| compound | case | method | Wiberg bond order of the As–O(carboxyl) bond | As–oxo Wiberg bond index | As–OH Wiberg bond index |
|---|---|---|---|---|---|
| aqueous [AsO2(C2H3O2)(OH)]⁻ | distorted tetrahedral, singlet, ligand bound by 1 carboxyl O; ligand, in any protonation state: acetate | ωB97M-V/SMD//B3LYP-D4 with no outer waters | 0.54 | 1.15 | 0.72 |